Computed values

The etch step Cl(g) → Cl (on the site's own Si), with the surface's Ge-Si parted (the first reaction of Cl• near the Si-Si back bond of (*Ge)(*Si)SiCl2; once the site has reacted with 1 Cl2) on Si0.5Ge0.5(100)-(2×1) slab with every dimer atom bonded to a single Cl (1.22 nm^2 surface supercell) was studied in r2SCAN+rVV10 (remark: includes the strain of a crowded layer; one random arrangement of the alloy; the etchant has already bound at the start; the saddle may be that of another motion), where its silicon-chlorine distance in the transition-state geometry, for the bond that forms equals 2.67 Å and its lower bound on the magnitude of the transition-state imaginary frequency equals 153 cm-1.